Calculated properties

With HSE06, we obtain for a sheet of HfS2 (+0.75% uniaxial strain in its plane, at right angles to a shortest lattice vector) a theoretical lowest direct band-gap energy E_dir of 2.924 eV.

Calculations on RbInZr2O6 (rubidium indium zirconium oxide) [#121] (at 6 GPa) with HSE06@PBE yield a theoretical lowest direct band-gap energy E_dir of 3.327 eV.

With HSE06@PBE, we obtain for cubic LaAlO3 [Pm-3m] (-1.5% biaxial strain in the (001) plane) a theoretical lowest direct band-gap energy E_dir of 5.131 eV. As measured, unstrained LaAlO3 (perovskite, R-3c) has a band gap of 5.6 eV.

Calculations on HfSiC2 [#186] with LDA yield a theoretical lowest direct band-gap energy E_dir of 1.001 eV.

With r²SCAN+D3(BJ), we obtain for aluminum antimonide a theoretical lowest direct band-gap energy E_dir of 2.196 eV. As measured, AlSb (F-43m) has a smallest direct gap of 2.3 eV (zincblende, 0 K, at zone centre).

With PW91, we obtain for BaCaHf2O6 [I-42m] (at 4.5 GPa) a theoretical lowest direct band-gap energy E_dir of 4.127 eV.

With PBE0, we obtain for SnSiO4 [#82] a theoretical lowest direct band-gap energy E_dir of 6.104 eV.

Calculations on Cu2Sc2S3Se [#5] (-2% uniaxial strain along [100]) with LDA yield a theoretical lowest direct band-gap energy E_dir of 1.256 eV.

With LDA, we obtain for CdZnS2 [P3m1] (-0.5% biaxial strain in the (0001) plane) a theoretical lowest direct band-gap energy E_dir of 1.207 eV.

Calculations on layered lithium cobalt oxide (-1.5% biaxial strain in the (11-20) plane) with AM05 yield a theoretical lowest direct band-gap energy E_dir of 1.118 eV.

Calculations on Ga2InBAs4 [#6] (+3.6% biaxial strain in the (001) plane) with HSE06 (remark: doubtful: the step to a band edge, which was taken from another method's bands, may not hold here) yield a theoretical lowest direct band-gap energy E_dir of 0.383 eV.

With HSE06@PBE, we obtain for zirconium tetrachloride [#13] a theoretical lowest direct band-gap energy E_dir of 5.194 eV.